Sc2In2YN5 [C2/m, monoclinic] was studied in PET-OMat-S (machine-learned potential) (remark: without LO-TO splitting), where its highest zone-center phonon frequency equals 555 cm⁻¹. NiHgF6 [R-3, rhombohedral] was studied in TASK, where its calculated smallest direct gap equals 1.726 eV.